First-principles data

1. low-density non-crystalline InGaZnO4 (mass density 5.53 g/cm³), Ga atom (bonded to 4 O; 3.15 Å from the defect) at an O vacancy holding two H (charge +2; as one H on metal and a hydroxyl; the missing O was bonded to 2 In, 1 Ga and 1 Zn; nearest metals Ga at 1.7 Å, Zn at 2.0 Å, In at 2.6 Å, In at 2.9 Å and Ga at 3.1 Å): HSE06 on r2SCAN geometries (remark: such values missed their lab check; a learned potential made the glass) gallium-71 quadrupolar coupling C_Q -26.4 MHz